Computed values

* corundum (alumina), Hg dopant on an Al site, ground-state configuration in each charge state: DD-r2SCAN (remark: not checked against measurements) ΔV_rel (q = -1, E_F = E_V) 14.0 Å3, relaxation volume ΔV_rel of the -1 charge state, Fermi energy at the conduction band edge 6.0 Å3, strain derivative of the defect formation energy, dE_f/dε, for biaxial tension in the (001) plane, q = -1, E_F at the VBM -552 meV/%, ∂E_form/∂ε for [100] uniaxial loading with free lateral relaxation, tensile strain positive, charge -1, Fermi energy at the VBM -195 meV/%
* monoclinic hafnium oxide (space group #14), P dopant on an O site, ground-state configuration in each charge state: DD-r2SCAN (remark: not checked against measurements) ΔV_rel (q = +1, E_F = E_V) 6.7 Å3, relaxation volume ΔV_rel of the +1 charge state, Fermi energy at the conduction band edge 8.0 Å3, strain derivative of the defect formation energy, dE_f/dε, for biaxial tension in the (001) plane, q = +1, E_F at the VBM -267 meV/%, ∂E_form/∂ε for [100] uniaxial loading with free lateral relaxation, tensile strain positive, charge +1, Fermi energy at the VBM -44 meV/%